crystal	system	method	remark	result
bare Mo(110)	ordered monolayer of the phosphonic acid C6H6F9O3P (R-PO(OH)2 → RPO3H* + ½ H2, R = 1H,1H,2H,2H-perfluorohexyl), 2.38 molecules per nm², 1 per cell	rev-vdW-DF2	-	tail gauche bond count 0 per cell; mean number of surface anchoring bonds 3 per molecule; average distance from the adsorbate's O to the surface Mo atoms it is bonded to 2.21 Å
pristine α-Al₂O₃(0001)	ordered monolayer of the sulfonic acid C10H5F17O3S (R-SO3H → RSO3* + H*, R = 1H,1H,2H,2H-perfluorodecyl, H* on a surface anion), grafting density 3.41 molecules/nm², 2 per simulation cell	rev-vdW-DF2	-	tail gauche bond count 0 per cell; mean number of surface anchoring bonds 1.5 per molecule; average distance from the adsorbate's O to the surface Al atoms it is bonded to 1.85 Å
clean Cu₂O(111)	ordered monolayer of the carboxylic acid C5H10O2 (R-COOH → RCOO* + H*, R = butyl, H* on a surface anion), grafting density 3.23 molecules/nm², 1 per simulation cell	rev-vdW-DF2	a non-stoichiometric surface may be more stable; includes a rearrangement of the surface	tail gauche bond count 0 per cell; mean number of surface anchoring bonds 1 per molecule; d(O_mol–Cu_surf) 1.85 Å
clean copper (111) surface	ordered monolayer of the alcohol C8H18O (R-OH → RO* + ½ H2, R = octyl), grafting density 5.21 molecules/nm², 2 per simulation cell	rev-vdW-DF2	-	tail gauche bond count 0 per cell; mean number of surface anchoring bonds 3 per molecule; average distance from the adsorbate's O to the surface Cu atoms it is bonded to 2.07 Å
clean silver (111) surface	ordered monolayer of the phosphonic acid C18H39O3P (R-PO(OH)2 → RPO3H* + ½ H2, R = octadecyl), grafting density 3.97 molecules/nm², 2 per simulation cell	rev-vdW-DF2	-	tail gauche bond count 0 per cell; mean number of surface anchoring bonds 3 per molecule; average distance from the adsorbate's O to the surface Ag atoms it is bonded to 2.41 Å
bare W(110)	ordered monolayer of the carboxylic acid C9H18O2 (R-COOH → RCOO* + ½ H2, R = octyl), 4.04 molecules per nm², 2 per cell	rev-vdW-DF2	a carboxylate has bent over, and binds through its carbon too	tail gauche bond count 0 per cell; mean number of surface anchoring bonds 4 per molecule; average distance from the adsorbate's O to the surface W atoms it is bonded to 2.15 Å; average distance from the adsorbate's C to the surface W atoms it is bonded to 2.49 Å
H-terminated Si(100)-(2×1) (one H per dimer atom)	ordered monolayer of the alkyne C12H5F17 (Si-H* + R-C≡CH → Si-CH=CHR*, R = 1H,1H,2H,2H-perfluorodecyl), grafting density 2.26 molecules/nm², 2 per simulation cell	rev-vdW-DF2	-	tail gauche bond count 0 per cell; mean number of surface anchoring bonds 1 per molecule; average distance from the adsorbate's C to the surface Si atoms it is bonded to 1.88 Å
bare monoclinic HfO2(001)	ordered monolayer of the carboxylic acid C13H26O2 (R-COOH → RCOO* + H*, R = dodecyl, H* on a surface anion), 3.79 molecules per nm², 1 per cell	rev-vdW-DF2	includes a rearrangement of the surface	tail gauche bond count 0 per cell; mean number of surface anchoring bonds 3 per molecule; average distance from the adsorbate's O to the surface Hf atoms it is bonded to 2.34 Å
bare TiN(100)	ordered monolayer of the phosphonic acid C11H25O3P (R-PO(OH)2 → RPO3H* + ½ H2, R = undecyl), 3.74 molecules per nm², 1 per cell	rev-vdW-DF2	-	tail gauche bond count 0 per cell; mean number of surface anchoring bonds 2 per molecule; average distance from the adsorbate's O to the surface Ti atoms it is bonded to 2.08 Å
clean (001) surface of monoclinic WO₃	ordered monolayer of the thiol C8H18S (R-SH → RS* + H*, R = octyl, H* on a surface anion), grafting density 3.69 molecules/nm², 2 per simulation cell	rev-vdW-DF2	protons moved, so the layer isn't quite the equation's product	tail gauche bond count 0 per cell; mean number of surface anchoring bonds 1 per molecule; average distance from the adsorbate's S to the surface W atoms it is bonded to 2.86 Å
clean tantalum (110) surface	ordered monolayer of the phosphonic acid C12H27O3P (R-PO(OH)2 → RPO3* + H2, R = dodecyl), grafting density 4.35 molecules/nm², 1 per simulation cell	rev-vdW-DF2	-	tail gauche bond count 0 per cell; mean number of surface anchoring bonds 3 per molecule; average distance from the adsorbate's O to the surface Ta atoms it is bonded to 2.07 Å
bare Ru(0001)	ordered monolayer of the sulfonic acid C18H38O3S (R-SO3H → RSO3* + ½ H2, R = octadecyl), 4.54 molecules per nm², 2 per cell	rev-vdW-DF2	-	tail gauche bond count 0 per cell; mean number of surface anchoring bonds 3 per molecule; average distance from the adsorbate's O to the surface Ru atoms it is bonded to 2.21 Å
clean cobalt (0001) surface	ordered monolayer of the carboxylic acid C5H10O2 (R-COOH → RCOO* + ½ H2, R = butyl), grafting density 5.44 molecules/nm², 2 per simulation cell	rev-vdW-DF2	-	tail gauche bond count 0 per cell; mean number of surface anchoring bonds 2 per molecule; average distance from the adsorbate's O to the surface Co atoms it is bonded to 1.98 Å